Calculated properties

Task: estimate the r2SCAN meta-GGA result for La$_2$Ni$_4$CuSi$_3$ (space group #115).
Answer: compression modulus 128 GPa

Task: estimate the r2SCAN meta-GGA result for ordered Na$_{5.5}$Li$_{2.5}$Ba$_7$N$_3$ (space group #216).
Answer: compression modulus 10 GPa

Task: estimate the r2SCAN meta-GGA result for NiRhPd$_2$ (space group #8).
Answer: compression modulus 199 GPa

Q: What does r2SCAN meta-GGA give for La$_3$Mg$_2$In (space group #65)?
A: The compression modulus is 38 GPa.

Task: estimate the r2SCAN meta-GGA result for YNi6P4 (space group P-6m2).
Answer: compression modulus 181 GPa

Task: estimate the r2SCAN meta-GGA result for FeCoAlB$_2$ (space group #38).
Answer: compression modulus 218 GPa

Task: estimate the r²SCAN+U result for FePO$_4$·H$_2$O (space group #15).
Answer: compression modulus 74 GPa

Q: What does r²SCAN+rVV10 give for MgHPO3·6H2O (space group R3)?
A: The compression modulus is 40 GPa.

Task: estimate the r2SCAN meta-GGA result for Sr$_2$ZrSnO$_6$ (space group #14).
Answer: compression modulus 163 GPa

Q: What does r2SCAN meta-GGA give for TiMnPt$_2$Ga$_2$ (space group #164)?
A: The compression modulus is 157 GPa.

Task: estimate the r2SCAN meta-GGA result for Hf$_8$Sn (space group #139).
Answer: compression modulus 105 GPa

Q: What does r²SCAN+rVV10 give for ordered Ba$_{0.5}$Sr$_{0.5}$RhGe (space group #99)?
A: The compression modulus is 33 GPa.